## tetragonal ScV2N [P4/nmm, no. 129]
DFT (r2SCAN) results
net spin moment: 0.00 μB per atom

## monoclinic Zn3Rh2TiO8 [C2/m, no. 12]
DFT (r2SCAN) results
net spin moment: 0.00 μB per atom

## trigonal Ca7ZnMn8Te8O48 [P312, no. 149]
r²SCAN+U results
remark: the magnetic order is undecided
net spin moment: 0.00 μB per atom

## triclinic InMo2O4 [P-1, no. 2]
r²SCAN+rVV10, for its lowest face results
surface formation energy per unit area: 0.20 J/m2
ionisation potential (IP) of the facet: 4.69 eV

## orthorhombic SnP2N4 [Cmm2, no. 35]
r²SCAN+rVV10 results
volume: 13.5 Å³/atom

## Ag15AuB16O32 [P1]
r²SCANh results
net spin moment: 0.00 μB per atom

## CaYNiTaO6 [Pc]
r²SCAN+U results
D_calc: 6.59 g cm⁻³
energy relative to competing phases: 5 meV per atom

## triclinic LaBN2 [P-1, no. 2], (1-20) slab
DFT (r2SCAN) results
surface formation energy: 1.23 J/m2

## monoclinic Sc4Hf3S12 [C2/m, no. 12]
r²SCAN+D4 results
volume: 21.9 Å³/atom

## orthorhombic Cs2CaCl4 [Pnma, no. 62], (010) slab
DFT (r2SCAN) results
ionization potential: 6.95 eV

## monoclinic Tl2Cd2GaTa3O14 [C2/m, no. 12]
r²SCAN+rVV10 results
shear modulus: 75 GPa
Young's modulus: 196 GPa

## cubic Zn2O(SeO3) [P213, no. 198]
a learned potential, on slabs that it relaxed and DFT didn't results
Wulff-averaged surface energy from slabs optimized by a machine learning interatomic potential without DFT relaxation: 0.77 J/m2
relative area of the predominant {hkl} family on the equilibrium crystal shape (ECS), from MLIP-optimized slabs without DFT reoptimization: 81 %
Wulff shape flatness (MLIP-relaxed slabs, no DFT relaxation): 1
Wulff shape elongation (MLIP-relaxed slabs, no DFT relaxation): 1
Wulff particle sphericity Ψ (surface slabs relaxed by a machine-learning force field, not DFT): 0.93

## tetragonal ZnF2 [I-42d, no. 122]
hybrid DFT (HSE06) results
net spin moment: 0.00 μB per atom

## double perovskite Eu2HoTaO6, (10-1) slab
DFT (r2SCAN) results
remark: 4f levels left out
ionization potential: 2.29 eV

## trigonal Ba2Sc10Mg6Zr14SiC19 [P-3m1, no. 164]
DFT (r2SCAN) results
net spin moment: 0.00 μB per atom

## orthorhombic TbNiSn [Pnma, no. 62], (101) slab
RPBE results
RPBE ΔE_ads(*C): 2.25 eV

## rhombohedral InSb3O6(PO4)2 [R-3m, no. 166]
r²SCAN+rVV10 results
calculated bandgap energy: 3.00 eV

## orthorhombic Tl2U2O7 [Imma, no. 74], N_O
r²SCAN, against HSE06's band edges results
defect donor level below the conduction band edge: 2.02 eV
dopant acceptor ionization energy EA − EV: 1.37 eV
ionisation energy of the defect's deepest level with respect to the closer band edge: 1.37 eV

## trigonal Zr2Pt2N [P-3m1, no. 164]
DFT (r2SCAN) results
volume: 16.3 Å³/atom

## hexagonal Ni6ZnGa5 [P6/mmm, no. 191]
DFT (r2SCAN) results
D_calc: 7.64 g cm⁻³
energy relative to competing phases: 41 meV per atom
cohesive energy: 3.98 eV/atom
DOS at EF: 0.46 per eV per atom

## trigonal Li2MgPd2 [P-3m1, no. 164]
DFT (r2SCAN) results
D_calc: 4.74 g cm⁻³
energy relative to competing phases: 148 meV per atom
cohesive energy: 2.96 eV/atom
DOS at EF: 0.28 per eV per atom

## orthorhombic MgGa2SiN4 [Pmn21, no. 31], C_N
the study of a defect (r²SCAN+rVV10, along one configuration coordinate) results
acceptor emission bandwidth at RT: 0.53 eV
defect electron-phonon coupling strength (Huang-Rhys S): 8.7

## cubic Ca3MgSi4O12 [Ia-3, no. 206]
DFT (r2SCAN) results
D_calc: 3.59 g cm⁻³
energy relative to competing phases: 66 meV per atom
cohesive energy: 6.21 eV/atom

## orthorhombic CsInH4 [Pnma, no. 62]
DFT (r2SCAN) results
D_calc: 3.25 g cm⁻³
energy relative to competing phases: 21 meV per atom
cohesive energy: 2.22 eV/atom